Calculated properties

When W(NtBu)2(NMe2)2 adsorbed on Si0.5Ge0.5(100)-(2×1), with one Cl on each dimer atom (coverage 0.41 × 10¹⁴ cm⁻², molecular state) is calculated with rev-vdW-DF2//r2SCAN+rVV10 (remark: not checked against measurements; the gap nearly closes, so it's sensitive to the cell and method; one random arrangement of the alloy), the adsorption energy (negative if bound) is -0.54 eV. We ran PBEsol on vanadium incorporated on the zirconium sublattice in rock salt zirconium nitride (remark: not checked against measurements) and found that its ΔE^f (hydrostatic, ΔV/V0 = -1.5%) is -135 meV, its ΔE^f (hydrostatic, ΔV/V0 = +1.5%) is 126 meV, its change in defect formation energy at -2% biaxial strain in the (001) plane is -330 meV, its change in defect formation energy at +2% biaxial strain in the (001) plane is 238 meV, its ΔE^f (σ ∥ [100], ε = -1%) is -64 meV and its ΔE^f (σ ∥ [100], ε = +1%) is 53 meV. When the band of the symmetric Si-C stretch of CH3 bonded to Si (mixed with the skeletal bend at Al bonded to six O; one mode per cell) at the reacting site after the step O-H* + SiMe3Cl → O-SiMe3* + HCl on hydroxylated alpha-Al2O3 (0001) carrying 15.3 × 10¹⁴ bridging OH/cm² (1.4 nm² per periodic cell) is calculated with r2SCAN+rVV10 (remark: the product may have lower forms), the mean bond length ⟨r⟩ of the stretching bonds is 1.883 Å and the bond-projected interatomic force constant in Cartesian coordinates is 13.7 eV/Å². When H interstitial in a stack of amorphous Al2O3 between two TiN(001) electrodes with 5.2 more O per nm² (distance to the outermost electrode plane 2.5 Å, interface 1, sheet density 8.6×10¹³ cm⁻²) is calculated with PBEsol (remark: one site in one model), the Bader electrons gained by the electrode from the defect is 0.31 and the Bader charge of the H atom is 0.61 e. We ran PW6B95-D3(BJ)//ωB97X-D3(BJ) on the gas-phase reaction Hf(N(CH3)2)4 + cyclo[CH2SiH2CH2SiH2] → Hf(CH2SiH2CH2SiH2N(CH3)2)(N(CH3)2)3 (second reactant: a molecular model of a carbosilane ring of two Si; surface modeled: a low-k organosilicate) (remark: not checked against measurements; another of the model's groups binds in the highest saddle, which may lie too low) and found that its activation enthalpy ΔH‡ at 298 K for the singlet pathway from isolated reactants is 11.2 kJ/mol. When tetragonal PbTiO3:Ca (Ca_Pb at a head-to-tail 90° DW, wall plane (101)) (0 charge state, defect on the (0, 0, 0) site of the nonpolar parent phase's unit cell, one defect for every 89 Å² of wall) is calculated with LDA on r2SCAN+rVV10 geometries (remark: not checked against measurements), the binding energy between defect and domain wall, Eb > 0 for attraction is 0.005 eV and the magnitude of ΔE between the domains on either side of the wall is 0.005 eV. When wurtzite Ga0.75Sc0.25N with Gd on 4.17% of the cation sites (stress-free, one quasi-random Ga34Sc12Gd2N48 cell, single domain) is calculated with HSE06 (remark: the same calculation in r2SCAN+rVV10 missed its lab check), the piezoelectric charge coefficient (d33) is 10.1 pm/V, the piezoelectric charge coefficient (d31) is -4.0 pm/V, the piezoelectric charge coefficient (d15) is -3.3 pm/V and the d33,f with in-plane substrate clamping, along c is 6.38 pm/V. When a native indium interstitial in cubic indium phosphide [F-43m, #216] (charge +2, spin 1/2, about Td symmetry, nucleus: P with 5 In at 2.62 to 2.69 Å, 2.62 Å from the atom with the most spin, mean of 4 alike) is calculated with DD-PBE0 on HSE06 geometries, the net unpaired spin inside the atomic Voronoi polyhedron is 0.054 electrons. When an In atom (bonded to 5 O; 3.77 Å from the defect) at an O vacancy holding one H (charge -1; as H on metal; the missing O was bonded to 3 In and 1 Zn; nearest metals Zn at 1.6 Å, In at 2.1 Å, In at 2.2 Å, In at 3.6 Å and In at 3.7 Å) in amorphous phase of In-Ga-Zn-O with 4:1:1 cation stoichiometry is calculated with HSE06 on r2SCAN geometries (remark: such values missed their lab check, which had only other elements; a learned potential made the glass; it may ionize in a larger cell; metals trap two of the electrons, and in HSE06 such forms are almost never as stable as charge +1; includes a lasting rearrangement of the glass), the C_Q (e²qQ/h) of ¹¹⁵In is 182 MHz. We ran a collision-limit estimate on r2SCAN-D4//PBE0-D3(BJ) on the gas-phase reaction [Sr(OiPr)2]2 → 2 Sr(OiPr)2 (remark: not checked against measurements) and found that its log₁₀ of the upper-bound high-pressure-limit rate coefficient in s⁻¹ at 200 °C is -6.2, its log₁₀ of the upper-bound high-pressure-limit rate coefficient in s⁻¹ at 300 °C is -1.3 and its log₁₀ of the upper-bound high-pressure-limit rate coefficient in s⁻¹ at 400 °C is 2.1. When a Ga atom (neighbours O at 1.84, 1.86, 1.93, 1.99 and 2.02 Å; nearest metal Ga at 2.80 Å; 3.08 Å from the defect) at interstitial H (charge 0; as unbonded H; nearest metals Ga at 2.4 Å, Ga at 2.7 Å, Ga at 2.8 Å, Ga at 2.9 Å and Ga at 3.0 Å) in amorphous Ga2O3 is calculated with r2SCAN (remark: a learned potential made the glass; this form is never the stable one in HSE06), the s-orbital spin population in the atom's PAW sphere is -0.001 electrons, the l = 1 projected spin population in the atom's PAW augmentation sphere is -0.001 electrons and the on-site d spin population (PAW sphere) is 0.000 electrons. When the CCH2CH2C* + O* → CCH2CHC* + OH* step on the (211) surface of Ir is calculated with optB88-vdW//rev-vdW-DF2 (remark: the same calculation in rev-vdW-DF2 missed its lab check), the activation energy Ea (reference: reactants adsorbed separately) is 1.37 eV. We ran optB88-vdW//r2SCAN+rVV10 on the reaction SiMe3(NHSiMe3) → C6H18NSi2* + H* (by C-H scission; SiMe3(NHSiMe3) = hexamethyldisilazane) on bare tungsten(110) (in-plane cell area 1.13 nm²) (remark: r2SCAN+rVV10 missed its lab check on barriers) and found that its activation barrier from the adsorbed state is 0.38 eV and its transition-state energy relative to the separated reactants is -0.39 eV. When SiH2Cl2(ads) → SiH2Cl(ads) + Cl(ads) on the Rh(211) surface is calculated with r2SCAN+rVV10//rev-vdW-DF2 (remark: not checked against measurements; a bond is so stretched that an adsorbate may be little more than its pieces; the slab's lower magnetic state isn't used), the ΔE_rxn (species adsorbed separately) is -2.47 eV. We ran HSE06 on a native carbon interstitial in 3C-silicon carbide (3C polytype, charge 0, spin 1, about D2d symmetry, nucleus: Si with 4 C at 1.85 to 1.89 Å, 4.37 Å from the atom with the most spin, mean of 8 alike) (remark: the isotropic part lacks core polarization) and found that its isotropic part of the ²⁹Si hyperfine tensor is -7.48 MHz and its A_dip(²⁹Si) (A∥ = A_iso + 2A_dip) is -0.75 MHz. We ran r2SCAN+rVV10 on the band of the symmetric C-H stretch of CH3 bonded to N (3 modes per cell) at the reacting site after the step O-H* + Hf(NEtMe)4 → O-Hf(NEtMe)3* + HNEtMe on α-cristobalite SiO2(101) with 4.9 single silanols per nm² (1.6 nm² cell) (remark: not checked against measurements; the product may have lower forms) and found that its IR band intensity per simulation cell (electric field along the surface normal) is 110 km/mol. We ran ωB97M-V//ωB97X-D3(BJ) on gaseous NbO2 (name: niobium dioxide) (remark: not checked against measurements; spin-contaminated) and found that its vertical electron affinity (VEA) is 1.71 eV, its EA_ad is 1.76 eV and its anion vertical electron detachment energy (VEDE) is 1.80 eV. When an H atom (neighbours Ga at 1.57 Å (which has 3 O), Ga at 2.08 Å (4 O); nearest O at 2.53 and 2.67 Å) at an O vacancy holding one H (charge 0; as H on metal; the missing O was bonded to 3 Ga; nearest metals Ga at 1.7 Å, Ga at 2.2 Å, Ga at 2.4 Å, Ga at 3.1 Å and Zn at 3.5 Å) in amorphous Ga-Zn oxide (Ga:Zn = 5:1) is calculated with HSE06 on r2SCAN geometries (remark: a learned potential made the glass; this form is never the stable one in HSE06), the s-orbital spin population in the atom's PAW sphere is 0.029 electrons. When the cleavage of the Si-N bond in SiF3-NHSiH3 (Si3N4 cluster model) by aqueous HF in the presence of HCl (3 additional explicit water molecules, 1 M preassociated etchant, associative pathway) is calculated with ωB97M-V/SMD//B3LYP-D4 (remark: this method missed its lab check), the G_rel of the reactant complex (RC) at 25 °C, with the infinitely separated reactants set to zero is 23.7 kJ/mol, the G(TS1) − G(separated reactants) for Si–F formation at 25 °C is 33.0 kJ/mol, the ΔG(INT1, adduct) at 25 °C relative to separated reactants is 18.6 kJ/mol, the second-intermediate free energy referenced to the free reactants (adduct, 25 °C) is -26.8 kJ/mol, the free energy of the third transition state (Si–O bond forming, hydrogen transfer) with respect to the isolated reactants at 25 °C is -19.7 kJ/mol and the Gibbs free energy of the third intermediate (adduct) relative to the separated reactants at 25 °C is -49.1 kJ/mol. We ran DD-PBE0 on N occupying the oxygen site in amorphous 1:4:1 In-Ga-Zn oxide (O site, first coordination shell in the undefected structure: 2 Ga (1.81, 1.87 Å) + 1 Zn (1.94 Å)) (remark: a learned potential made the glass; not checked against measurements, and a related check on crystals missed; one site in one model) and found that its ΔE for filling V_O with ½N2 (q = 0 → -1, EF = E_CBM, negative if favorable) is -0.57 eV and its ΔE for filling V_O with ½N2 (q = +2 → -1, EF = E_CBM, negative if favorable) is -2.02 eV. We ran HSE06 on phosphorus at an interstitial site in ferroelectric orthorhombic hafnia (remark: a lower state may be missing; this method missed its lab check) and found that its highest stable charge q is 5 e and its lowest stable net charge is -3 e. When gaseous SeCl4 (name: selenium tetrachloride) is calculated with binary-encounter-Bethe (BEB) theory on Hartree-Fock orbitals with an ωB97M-V threshold (remark: not checked against measurements), the total electron impact ionisation cross-section at 12 eV is 0.231 Å², the total electron impact ionisation cross-section at 15 eV is 1.86 Å², the total electron impact ionisation cross-section at 20 eV is 5.58 Å², the total electron impact ionisation cross-section at 30 eV is 10.7 Å², the total electron impact ionisation cross-section at 50 eV is 14.8 Å² and the total electron impact ionisation cross-section at 70 eV is 15.5 Å². When a Ga atom (bonded to 4 O at 1.81 to 1.91 Å) (the higher in coupling of 2 such) in low-density a-InGaZnO4 (ρ = 4.75 g/cm³) (defect-free, melt-quenched sample 1) is calculated with r2SCAN (remark: such values missed their lab check; a learned potential made the glass), the nuclear quadrupole coupling constant C_Q of ⁷¹Ga is -17.9 MHz and the quadrupolar asymmetry parameter ηQ is 0.65. When O2 on P's site in free-standing monolayer phosphorene is calculated with rev-vdW-DF2, the stable charge state at midgap Fermi level is 0.00 e. We ran DD-PBE0 on HSE06 geometries on Zn on Si's site next to interstitial F in diamond cubic Si [Fd-3m] (charge +1, spin 1, about Cs symmetry, nucleus: Si with 4 Si at 2.34 to 2.36 Å, 5.76 Å from the atom with the most spin) (remark: the ground state is unsure; not fully relaxed; sensitive to the k-mesh; the isotropic part lacks core polarization) and found that its isotropic part of the ²⁹Si hyperfine tensor is -2.97 MHz and its A_dip(²⁹Si) (A∥ = A_iso + 2A_dip) is -0.86 MHz. When the [Au(NH3)(H2O)3]3+ cation in aqueous media (singlet with a square-planar ligand arrangement) is calculated with B3LYP-D4/C-PCM with no outer waters, the Au–N distance to coordinated ammonia is 2.009 Å, the minimum Au–O(H2O) bond distance is 2.012 Å and the Au–H2O bond length (max) is 2.045 Å. When phosphorus incorporated on the zinc sublattice in cubic zinc selenide is calculated with DD-RSH-CAM (remark: a charge may not be stable), the (3+/2+) CTL above the VBM is 0.58 eV, the (3+/2+) CTL below the CBM is 2.50 eV, the (2+/+) CTL above the VBM is 0.75 eV, the (2+/+) CTL below the CBM is 2.33 eV, the (-/2-) CTL above the VBM is 3.05 eV and the (-/2-) CTL below the CBM is 0.03 eV. When substitutional Ce on the Al site at the 180° domain wall lying in the (10-10) plane of wurtzite AlN (zigzag IDB* wall, defect charge q = +1, A_wall = 93 Å² per defect, flat-wall switching path) is calculated with PBEsol on r2SCAN+rVV10 geometries (remark: not checked against measurements), the energy barrier for moving the defect-free domain wall over the same wall area is 2.868 eV. When the reaction Mo(CH3)Cl3* → MoCl3* + CH3* on Mo(110) is calculated with r2SCAN+rVV10//rev-vdW-DF2 (remark: this method puts whole depositions too far uphill; a bond is so stretched that an adsorbate may be little more than its pieces), the ΔE_rxn (species adsorbed separately) is 0.16 eV. When the bond-breaking step that turns adsorbed CH3C(CH2)NCCH into adsorbed CH3C(CH)NCCH plus hydrogen adatom on Co/Si-terminated CoSi(100) is calculated with rev-vdW-DF2 (remark: this method missed its lab check), the activation energy from the adsorbed reactant is 0.71 eV. When the Si(OH)3-SnH3 + HO2⁻ reaction in aqueous solution (Si–Sn bond oxidation, SiGeSn cluster model) (3 extra explicit H2O, [etchant] = 1 M, multistep oxidation pathway) is calculated with r2SCAN-D4/SMD//B3LYP-D4 (remark: this method missed its lab check), the G_rel of the reactant complex (RC) at 25 °C, with the infinitely separated reactants set to zero is -26.8 kJ/mol, the G(TS1) − G(separated reactants) for Si–O formation at 25 °C is 11.7 kJ/mol, the free energy ΔG of the reaction intermediate referenced to infinitely separated reactants (adduct, 25 °C) is -25.1 kJ/mol and the free energy of the product complex with respect to the isolated reactants at 25 °C is -465.2 kJ/mol. When the reaction Ga(CH3)2* + F* + CH4(g) → Ga(CH3)3* + HF(g) at a top Ga atom (originally bonded to 5 F) on amorphous form of GaF3 (1.39 nm² slab cell) is calculated with HSE06-D3(BJ)//r2SCAN+rVV10 (remark: not checked against measurements; a state may be metastable; one site of one small amorphous model), the reaction energy ΔE for taking up the ligand is 1.45 eV.